Computed values

DFT-r2SCAN run on CdN4Ta2 (space group Fd-3m) finished: volume = 12.8 Å³/atom